DFT results

According to transition-state theory on rev-vdW-DF2//r2SCAN+rVV10 (no better than guessing on published processes), the initial uptake of bis(ethylcyclopentadienyl)ruthenium after the inhibitor N,N-dimethylaniline (100 Pa; a full layer wherever it stays) on Ru(0001) (bare) versus SiOCH, represented by methylated amorphous SiO2 with 2.8 Si–CH3 and 1.4 OH per nm² (precursor pressure of 10 Pa) (remark: this method missed its lab check on sticking probabilities; first steps on ideal surfaces, not a film's selectivity; one patch of a glass that a learned potential made; the limits are for a further step that takes 1 s or no time; the slab may have a lower form; this approach missed its lab check on selectivity; uptake on Ru(0001) is rough; uptake on SiOCH may be too high) has a lower limit of log10 of the uptake rate on Ru(0001) over that on SiOCH (150 °C) of 5.7 and a upper limit of log10 of the uptake rate on Ru(0001) over that on SiOCH (150 °C) of 8.6.